DFT results

With r²SCAN+U, we obtain for NiSnTaO6 [No. 102] a Js of 0.12 T.
Calculations on NiZn5 [No. 38] with r2SCAN yield a formation energy from the elements of -0.1 eV per atom.
Calculations on LaPtAl11 [No. 12] with r2SCAN yield a cell volume per atom of 17 Å3/atom.
Calculations on HfZrMo4 [F-43m] with r2SCAN yield an incompressibility of 201 GPa.
Calculations on La2FeRu3 [No. 166] with r2SCAN yield a magnetic moment of 0.7 μ_B/atom.
With r2SCAN, we obtain for CaPdAuSn [No. 216] a lightness in the CIE L*a*b* color space of 89, a color coordinate a* of -4, a CIELAB b* of 21 and a C* (CIELAB color) of 22.
With r2SCAN, we obtain for Hf3ZrRh2 [No. 99] an unscreened intraband plasma energy of 4.13 eV, a minimum unscreened plasma energy over polarizations of 3.54 eV, a lowest-energy plasmon of 13.46 eV, an absorptance averaged over the solar spectrum in the opaque limit of 42 %, a T_vis of a 10 nm film of 17 % and a width of the hyperbolic region of 0.00 eV.
Calculations on Hf2Co5AlB2 [No. 127] with r2SCAN yield a total spin magnetic moment with spin-orbit coupling of 1.56 μB per formula unit.